When La on Si's site in 3C-SiC (space group F-43m) (charge -1, no free-carrier scattering, 1e20 defects/cm³, 300 K, relaxation-time approximation) is calculated with HSE06 (partly with r2SCAN force constants) + T-matrix and Boltzmann transport (remark: the same calculation in r2SCAN missed its lab check on dopants that give free carriers; the defect's scattering is probably a little low; may not be converged in the phonon mesh; from a small supercell, whose images affect the defect strongly), the cut-off frequency below which phonon modes account for 50% of the lattice heat conduction is 5.9 THz and the phonon mean free path at 50% cumulative thermal conductivity is 97 nm.